compound; space group; functional; θ_D from the mean sound velocity [K]
Hf1 K2 Li2 Se4; C2/m; HSE06; 244.4
Au3 Ta1; I4/mmm; PBEsol; 227.0